Computed values

Q: What does PBEsol give for V₅Mo in P3̄m1, trigonal (biaxial ε∥ = +2.4%, (0001) plane)?
A: The lowest optical phonon at the zone centre (negative if imaginary) is 162.1 cm⁻¹.

Q: What does HSE06+BSE give for ordered CsCl₀.₅Br₀.₅ in P4/mmm, tetragonal?
A: The binding energy of the lowest direct exciton is 0.923 eV, the energy of the lowest bright exciton is 4.728 eV and the refractive index at 589 nm with excitons is 1.746.

Task: estimate the PET-MAD-S 1.6+D3(BJ) (machine-learned potential) result for silicon phosphide in C2/m, monoclinic (uniaxial strain ∥ [010]: +1.5%).
Answer: lowest optical phonon at the zone centre (negative if imaginary) 92.82 cm⁻¹

Task: estimate the optPBE-vdW result for CsK₂Au₃Bi₂ in R3̄m, rhombohedral.
Answer: hole mass (harmonic mean over directions) 0.294 m_e, shear modulus (Hill average) 9.54 GPa, Young's modulus (Hill average) 24.43 GPa, elastic constant C11 27.47 GPa and elastic constant C12 11.65 GPa

Q: What does DSH give for ordered In₀.₂₅Al₀.₇₅P₀.₅Sb₀.₅ in Cm, monoclinic (+1.5% [010]/[001] shear strain)?
A: The calculated band gap is 1.4 eV.

Task: estimate the PET-OMAD-S (machine-learned potential) result for Mg2SiGeAs4 in I-4.
Answer: volume 24 Å³/atom

Task: estimate the HSE06+D3 result for CaClI in C2/m, monoclinic (uniaxial strain ∥ [001]: -1.5%).
Answer: lowest optical phonon at the zone centre (negative if imaginary) 43.88 cm⁻¹

Q: What does r²SCAN give for Al2GeSe in I-42d (+3% biaxial strain in the (001) plane) (remark: without LO-TO splitting)?
A: The highest zone-center phonon is 379 cm-1.

Task: estimate the PBEsol result for BaLiMg₂ in P4/mmm, tetragonal.
Answer: elastic constant C44 13.86 GPa

Q: What does r²SCAN give for Ta₂CrCo in Fm3̄m, cubic?
A: The density is 13.55 g/cm³, the mean distance to the nearest neighbour is 2.660 Å, the lattice constant a is 6.143 Å and the mean distance from the Co site to its 8 nearest neighbours is 2.660 Å.

Task: estimate the LDA result for ordered Sc₀.₅Al₀.₂₅Ga₀.₂₅N in C2/m, monoclinic (biaxial ε∥ = +1.2%, (001) plane).
Answer: energy relative to the unstrained cell 3.407 meV/atom and mean in-plane stress, positive in tension 4.647 GPa

Q: What does PBEsol give for YCu3Si2 in Cmmm?
A: The calculated band gap is 0.0 eV.